According to PBEsol (partly with r²SCAN force constants) + T-matrix and Boltzmann transport, the point defect Au_Ga in ZnInGaO4 (space group R3m, No. 160) (ordered crystal model, 1E20/cm3 uncharged defects, 300 K, relaxation-time approx.) (remark: the same calculation in r2SCAN missed its lab check; the real, disordered material conducts heat much less well) has a phonon mean free path at 50% cumulative thermal conductivity of 180 nm.